{"compound": "wurtzite GaN", "space_group": "P6_3mc, #186", "system": "Fe–vacancy complex (Fe_Ga–V_N), charge +2, spin 2, about Cs symmetry, nucleus: Ga with 3 N at 1.87 to 1.88 Å, 3.66 Å from the atom with the most spin", "method": "DD-PBE0 on HSE06 geometries", "quadrupole coupling eQVzz/h of ⁶⁹Ga [MHz]": 103, "net spin on the atom (in its Voronoi cell) [electrons]": -0.043}
{"compound": "β-Ga2O3", "system": "Cr incorporated on the Ga sublattice (Cr_Ga), charge +1, spin 1, on the Ga site with 6 O at a mean 2.00 Å, about Cs symmetry, nucleus: Ga with 4 O at 1.83 to 1.89 Å, 3.44 Å from the atom with the most spin, mean of 2 alike", "method": "PBEsol on HSE06 geometries", "quadrupole coupling eQVzz/h of ⁶⁹Ga [MHz]": 18.4, "net spin on the atom (in its Voronoi cell) [electrons]": 0.001}
{"compound": "InGaZnO4", "space_group": "P2/m", "system": "Li on Zn's site, Ga and Zn ordered in rows, charge 0, spin 1/2, about C1 symmetry, nucleus: Ga with 4 O at 1.84 to 1.87 Å, 2.66 Å from the atom with the most spin", "method": "DD-PBE0 on HSE06 geometries", "quadrupole coupling eQVzz/h of ⁶⁹Ga [MHz]": 10.9, "net spin on the atom (in its Voronoi cell) [electrons]": -0.004}